Computed values

crystal  symmetry  system  functional  mean voltage of taking out all its Na [V]
CaFe2O4-type NaV2O4  -  element: Na  r2SCAN+U  2.76
NaV4O8  I-4  element: Na  DFT (r2SCAN)  2.89